First-principles data

Q: What does r²SCAN give for CsPtSn2 [Cmcm]?
A: The main component Vzz of the EFG tensor at Pt is 15.8 ×10²¹ V/m² and the η of the EFG at Pt is 0.08.